PBEsol run on C at the asymmetric 52.2° grain boundary (3 -4 0)/(2 -11 10) (Σ75) in fcc Ir, lowest-energy structure located, 1.8 solutes per nm² (remark: not checked against measurements) finished: average E_seg per solute atom with respect to the preferred site in bulk Ir, negative if bound = -1.78 eV